Calculated properties

Compound  System  Theory  Remark  Result
amorphous InGaZnO4 quenched at 3 K/ps  O atom (bonded to 3 Ga; 2.98 Å from the defect) at interstitial H (charge -1; as H on metal; nearest metals Ga at 1.6 Å, Zn at 2.0 Å, Zn at 2.4 Å, Ga at 3.1 Å and Zn at 3.1 Å)  HSE06 on r2SCAN geometries  such values missed their lab check; a learned potential made the glass; usually not the lowest form at this charge  oxygen-17 quadrupolar coupling C_Q 5.60 MHz
amorphous In-Ga oxide (In:Ga = 1:2)  O atom (bonded to 2 In and 1 Ga; 2.60 Å from the defect) at interstitial H (charge -1; as H on metal; nearest metals In at 1.9 Å, In at 1.9 Å, Ga at 2.7 Å, Ga at 2.8 Å and Ga at 3.3 Å)  LAK on r2SCAN geometries  such values missed their lab check; a learned potential made the glass; usually not the lowest form at this charge  oxygen-17 quadrupolar coupling C_Q 5.13 MHz
amorphous In-Ga-Zn oxide (In:Ga:Zn = 2:2:1)  O atom (bonded to 3 In at 2.06 to 2.14 Å), defect-free, quenched sample 1  r2SCAN with semicore states  such values missed their lab check; a learned potential made the glass  oxygen-17 quadrupolar coupling C_Q 5.07 MHz
amorphous oxide of Ga and Zn in the atomic ratio 1:2  O atom (bonded to 1 Ga and 3 Zn at 1.88 to 2.06 Å), defect-free, quenched sample 2  r2SCAN with semicore states  such values missed their lab check; a learned potential made the glass; the sign means little, as η is near 1  oxygen-17 quadrupolar coupling C_Q -2.44 MHz
amorphous oxide of In and Zn in the atomic ratio 1:1  O atom (bonded to 2 In and 1 Zn at 1.93 to 2.18 Å), defect-free, quenched sample 1  LAK on r2SCAN geometries  such values missed their lab check; a learned potential made the glass  oxygen-17 quadrupolar coupling C_Q -5.43 MHz
amorphous phase of In-Ga-Zn-O with 1:4:1 cation stoichiometry  O atom (bonded to 1 In and 2 Ga; 2.88 Å from the defect) at an O vacancy holding two H (charge 0; as two H on metals; the missing O was bonded to 1 In and 2 Ga; nearest metals Ga at 2.1 Å, Ga at 2.4 Å, In at 2.5 Å, Ga at 2.9 Å and Ga at 3.3 Å)  HSE06 on r2SCAN geometries  such values missed their lab check; a learned potential made the glass  oxygen-17 quadrupolar coupling C_Q 4.30 MHz
amorphous In-Zn oxide (In:Zn = 1:2)  O atom (bonded to 1 In and 3 Zn; 3.58 Å from the defect) at an O vacancy (charge 0; the missing O was bonded to 1 In and 3 Zn; nearest metals In at 1.3 Å, Zn at 1.7 Å, Zn at 2.4 Å, Zn at 2.6 Å and Zn at 3.5 Å)  DFT (r2SCAN)  such values missed their lab check; a learned potential made the glass  oxygen-17 quadrupolar coupling C_Q 2.52 MHz; quadrupolar asymmetry 0.59
amorphous oxide of In and Zn in the atomic ratio 2:1  O atom (bonded to 2 In and 2 Zn; 3.98 Å from the defect) at an O vacancy holding two H (charge +2; as one H on metal and a hydroxyl; the missing O was bonded to 2 In and 2 Zn; nearest metals In at 2.0 Å, Zn at 2.1 Å, In at 2.7 Å, Zn at 3.3 Å and Zn at 3.4 Å)  LAK on r2SCAN geometries  such values missed their lab check; a learned potential made the glass  oxygen-17 quadrupolar coupling C_Q 1.84 MHz